clean (110) surface of RuAl, Si atom (bonded to 2 Cl, and to 2 Ru of the surface) of intact adsorbed SiCl2, 1.00 nm⁻² coverage by r²SCAN ΔSCF on r²SCAN+rVV10 geometries (remark: its lab check passed, but had no case like this; at best metastable, as a reacted form is lower) → Si 2p3/2 BE (vs. EF, one-point calibration to experiment) 100.06 eV
(2×1)-reconstructed Si(100) surface with each dimer atom capped by one H, surface Si atom (bonded to H and 2 Si, and to Cl of the adsorbate; 0.1 Å above the adsorbate-free surface's top heavy atom) beside reacted ClF3 (split into Cl (on Si) and 3 × F (on Si)), 0.85 nm⁻² coverage by PBEsol ΔSCF on r²SCAN+rVV10 geometries (remark: other products may be lower) → Si 2p3/2 core-level binding energy (CLBE, from the surface's pre-adsorption vacuum level, aligned to one measured peak) 104.96 eV, Si 2p3/2 relative binding energy (substrate line set to zero) 0.97 eV
bare Cu(111) slab, Si atom (bonded to 2 H, and to 2 Cu of the surface) of intact adsorbed SiH2I2, 1.14 nm⁻² coverage by RPBE ΔSCF on r²SCAN+rVV10 geometries (remark: its lab check passed, but had no case like this; partly dissociated, with a bond stretched by over 18%; at best metastable, as a reacted form is lower) → Si 2p3/2 BE (vs. EF, one-point calibration to experiment) 100.19 eV
amorphous SiO₂ after drying, with 1.4 free OH/nm² and exposed, strained Si centers, surface Si atom (bonded to 4 O, and to S of the adsorbate; 1.5 Å below the adsorbate-free surface's top heavy atom) beside intact adsorbed H2S, 0.69 nm⁻² coverage by HSE06 ΔSCF on r²SCAN+rVV10 geometries (remark: its lab check passed, but had no case like this; one small patch, and a learned potential made the glass; the surface is metastable, as it has a lower form) → Si 2p3/2 core-level binding energy (CLBE, from the surface's pre-adsorption vacuum level, aligned to one measured peak) 109.62 eV, Si 2p3/2 relative binding energy (substrate line set to zero) 0.77 eV
pristine CoSi₂(111) terminated by a complete Si–Co–Si triple layer, surface Si atom (bonded to 3 Co and 3 Si, and to Si of the adsorbate; level with the adsorbate-free surface's top heavy atom; one of 2 alike) beside reacted SiH2I2 (split into SiH2 (on Co and Si) and 2 × I (on Co and Si)), 0.91 nm⁻² coverage by RPBE ΔSCF on r²SCAN+rVV10 geometries (remark: its lab check passed, but had no case like this; other products may be lower) → Si 2p3/2 BE (vs. EF, one-point calibration to experiment) 99.18 eV, Si 2p3/2 relative binding energy (substrate line set to zero) -0.32 eV
(0001) surface of β-Si₃N₄ with OH and NH coverages of 6.0 and 6.0 nm⁻², surface Si atom (bonded to 4 N; 2.8 Å below the surface's top heavy atom; one of 9 alike) by r²SCAN ΔSCF on r²SCAN+rVV10 geometries (remark: its lab check passed, but had no case like this; the surface is metastable, as it has a lower form) → Si 2p3/2 core ionization energy (vacuum-level reference, calibrated using one measured peak) 107.23 eV
clean (110) surface of NiAl, Si atom (bonded to 4 I) of intact adsorbed SiI4, 1.08 nm⁻² coverage by PBEsol ΔSCF on r²SCAN+rVV10 geometries (remark: its lab check passed, but had no case like this; at best metastable, as a reacted form is lower; a charge-transfer final state, so the main line may lie higher) → Si 2p3/2 BE (vs. EF, one-point calibration to experiment) 101.26 eV
a-Al₂O₃ with F coverage of 7.2 nm⁻², Si atom (bonded to 3 H and N) of intact adsorbed SiH3(NiPr2), 0.90 nm⁻² coverage by HSE06 ΔSCF on r²SCAN+rVV10 geometries (remark: its lab check passed, but had no case like this; one small patch, and a learned potential made the glass; the surface is metastable, as it has a lower form; a bond of the surface opens) → Si 2p3/2 core-level binding energy (CLBE, from the surface's pre-adsorption vacuum level, aligned to one measured peak) 107.87 eV
clean NiSi(010) surface (indexed in Pnma with b as the shortest axis), surface Si atom (bonded to 4 Ni and Si, and to B of the adsorbate; 0.1 Å above the adsorbate-free surface's top heavy atom) beside reacted BF3 (split into BF2 (on Si) and F (on Si)), 0.89 nm⁻² coverage by r²SCAN ΔSCF on r²SCAN+rVV10 geometries (remark: its lab check passed, but had no case like this; the thin slab distorts; the surface is metastable, as it has a lower form; other products may be lower) → Si 2p3/2 BE (vs. EF, one-point calibration to experiment) 98.94 eV, Si 2p3/2 relative binding energy (substrate line set to zero) -0.62 eV, initial-state term of ΔEB(Si 2p3/2) relative to the substrate line -0.69 eV, final-state component of the Si 2p3/2 CLS (referenced to the substrate line) 0.07 eV
bare C54-TiSi2(001), surface Si atom (bonded to 3 Si and 4 Ti, and to Si of the adsorbate; level with the adsorbate-free surface's top heavy atom) beside reacted SiCl4 (split into Cl3Si (on Si and Ti) and Cl (on Ti)), coverage 0.64 per nm² by RPBE ΔSCF on r²SCAN+rVV10 geometries (remark: its lab check passed, but had no case like this; the thin slab distorts; the surface is metastable, as it has a lower form; other products may be lower) → Si 2p3/2 BE (vs. EF, one-point calibration to experiment) 99.39 eV, Si 2p3/2 relative binding energy (substrate line set to zero) 0.32 eV
bare monoclinic HfO2(-111), Si atom (in C6H16NSi; bonded to 2 H and N, and to O of the surface) of reacted SiH3(NiPr2) (split into C6H16NSi (on O) and H (on Hf)), coverage 0.76 per nm² by r²SCAN ΔSCF on r²SCAN+rVV10 geometries (remark: its lab check passed, but had no case like this; other products may be lower) → Si 2p3/2 core-level binding energy (CLBE, from the surface's pre-adsorption vacuum level, aligned to one measured peak) 106.64 eV
bare Ir(111), Si atom (in Br2Si; bonded to 2 Br, and to 2 Ir of the surface) of reacted SiBr4 (split into Br2Si (on Ir) and 2 × Br (on Ir)), coverage 0.98 per nm² by PBEsol ΔSCF on r²SCAN+rVV10 geometries (remark: its lab check passed, but had no case like this; other products may be lower) → Si 2p3/2 BE (vs. EF, one-point calibration to experiment) 100.34 eV
bare TiN(100), Si atom (bonded to 3 H and Si) of intact adsorbed Si2H6, coverage 0.86 per nm² by RPBE ΔSCF on r²SCAN+rVV10 geometries (remark: its lab check passed, but had no case like this) → Si 2p3/2 BE (vs. EF, one-point calibration to experiment) 101.08 eV
4H-SiC(0001) surface with each topmost Si atom capped by one H atom, surface Si atom (bonded to 3 C, and to O and Ru of the adsorbate; 0.1 Å above the adsorbate-free surface's top heavy atom; one of 2 alike) beside reacted RuO4 (split into ORu (on C and Si) and 3 × OH (with H from the slab, on Si)), 1.02 nm⁻² coverage by HSE06 ΔSCF on r²SCAN+rVV10 geometries (remark: its lab check passed, but had no case like this; other products may be lower) → Si 2p3/2 core-level binding energy (CLBE, from the surface's pre-adsorption vacuum level, aligned to one measured peak) 106.04 eV, Si 2p3/2 relative binding energy (substrate line set to zero) 0.40 eV
bare Mo(110) slab, Si atom (in ClSi; bonded to Cl, and to 4 Mo of the surface) of reacted SiCl4 (split into ClSi (on Mo) and 3 × Cl (on Mo)), 0.89 nm⁻² coverage by PBEsol ΔSCF on r²SCAN+rVV10 geometries (remark: its lab check passed, but had no case like this; other products may be lower) → Si 2p3/2 BE (vs. EF, one-point calibration to experiment) 99.33 eV
bare amorphous InGaZnO4, Si atom (bonded to 3 H and N; Si-N 1.78 Å) of intact adsorbed trisilylamine, coverage 0.86 per nm² by PBEsol ΔSCF on r²SCAN+rVV10 geometries (remark: its lab check passed, but had no case like this; one small patch, and a learned potential made the glass; at best metastable, as a reacted form is lower) → Si 2p3/2 core-level binding energy (CLBE, from the surface's pre-adsorption vacuum level, aligned to one measured peak) 106.48 eV